DFT results

## c-Si, substitutional S neighboring substitutional Pt, ground-state structure at each charge state q
DD-r2SCAN results
relaxation volume for q = +1, EF at the VBM: -4.0 Å³
V_rel (q = +1, EF = CBM): -6.7 Å³
lower bound over defect orientations of the formation energy change per unit tensile biaxial strain in the (001) plane, charge +1, Fermi level at VBM: -18 meV/%
upper bound over defect orientations of the formation energy change per unit tensile biaxial strain in the (001) plane, charge +1, Fermi level at VBM: 56 meV/%
dE_f/dε for uniaxial stress ∥ [110] (ε > 0 in tension, q = +1, EF = E_VBM, min. over orientations): -35 meV/%
maximum strain derivative of the defect formation energy over orientations, uniaxial tension along [110], charge state +1, Fermi level at the VBM: 87 meV/%